Zr (P63/mmc), interstitial O, most stable site, O next to 6 Zr / r2SCAN / lowest of the three local vibrational mode energies of O (host atoms fixed): 50 meV / ħω_2 of O in the frozen host (ω_1 ≤ ω_2 ≤ ω_3): 50 meV / vibrational quantum hν of O in a rigid host (stiffest of three modes): 50 meV
RhSi (rhodium silicide) (Pnma), oxygen interstitial migration, at the highest-energy saddle point for 3D diffusion, O coordinated by 2 Si and 2 Rh / r2SCAN / energy ħω of the lower of the two O modes transverse to the diffusion path (frozen lattice): 38 meV / upper local-mode energy ħω_⊥ of oxygen transverse to the path (frozen host): 76 meV
CoSi (cobalt silicide) (P213), oxygen interstitial, ground-state configuration, O adjacent to 2 Si and 2 Co / r2SCAN / lowest of the three local vibrational mode energies of O (host atoms fixed): 66 meV / ħω_2 of O in the frozen host (ω_1 ≤ ω_2 ≤ ω_3): 81 meV / vibrational quantum hν of O in a rigid host (stiffest of three modes): 84 meV
Ir-Al compound IrAl (Pm-3m), oxygen interstitial migration, at the highest-energy saddle point for 3D diffusion, O coordinated by 2 Al and 1 Ir / r2SCAN (remark: the real crystal is probably full of vacancies, unlike this ideal one) / energy ħω of the lower of the two O modes transverse to the diffusion path (frozen lattice): 58 meV / upper local-mode energy ħω_⊥ of oxygen transverse to the path (frozen host): 99 meV
Ti5Si3 (P63/mcm), O trapped at a vacancy of Si, O next to 3 Ti / r2SCAN / lowest of the three local vibrational mode energies of O (host atoms fixed): 37 meV / ħω_2 of O in the frozen host (ω_1 ≤ ω_2 ≤ ω_3): 38 meV / vibrational quantum hν of O in a rigid host (stiffest of three modes): 46 meV
Pt-Al compound PtAl2 (Fm-3m), oxygen interstitial migration, at the highest-energy saddle point for 3D diffusion, O coordinated by 3 Al and 1 Pt / r2SCAN / energy ħω of the lower of the two O modes transverse to the diffusion path (frozen lattice): 39 meV / upper local-mode energy ħω_⊥ of oxygen transverse to the path (frozen host): 71 meV
TiB2 (titanium boride) (P6/mmm), oxygen interstitial migration, (001) in-plane diffusion, highest-lying saddle configuration, oxygen neighboured by 2 B / r2SCAN / energy ħω of the lower of the two O modes transverse to the diffusion path (frozen lattice): 95 meV / upper local-mode energy ħω_⊥ of oxygen transverse to the path (frozen host): 100 meV
Co-Al compound CoAl (Pm-3m), oxygen interstitial migration, at the highest-energy saddle point for 3D diffusion, O coordinated by 2 Al and 4 Co / r2SCAN (remark: run without spin, though r2SCAN would give the crystal moments) / energy ħω of the lower of the two O modes transverse to the diffusion path (frozen lattice): 33 meV / upper local-mode energy ħω_⊥ of oxygen transverse to the path (frozen host): 104 meV
TiSi2 (titanium silicide) (Cmcm), oxygen interstitial migration, at the highest-energy transition state for diffusion along [001], O coordinated by 3 Si and 1 Ti / r2SCAN / energy ħω of the lower of the two O modes transverse to the diffusion path (frozen lattice): 49 meV / upper local-mode energy ħω_⊥ of oxygen transverse to the path (frozen host): 89 meV
Mo3Si (molybdenum silicide) (Pm-3n), O at a vacancy trap on the Mo sublattice, O coordination: 1 Si + 2 Mo / r2SCAN / lowest of the three local vibrational mode energies of O (host atoms fixed): 42 meV / ħω_2 of O in the frozen host (ω_1 ≤ ω_2 ≤ ω_3): 47 meV / vibrational quantum hν of O in a rigid host (stiffest of three modes): 63 meV
V (Im-3m), oxygen interstitial migration, rate-limiting transition state for 3D diffusion, O adjacent to 4 V / r2SCAN (remark: run without spin, though r2SCAN would give the crystal moments) / energy ħω of the lower of the two O modes transverse to the diffusion path (frozen lattice): 67 meV / upper local-mode energy ħω_⊥ of oxygen transverse to the path (frozen host): 67 meV
Mo (Im-3m), O trapped at a vacancy, O next to 5 Mo / r2SCAN / lowest of the three local vibrational mode energies of O (host atoms fixed): 45 meV / ħω_2 of O in the frozen host (ω_1 ≤ ω_2 ≤ ω_3): 45 meV / vibrational quantum hν of O in a rigid host (stiffest of three modes): 64 meV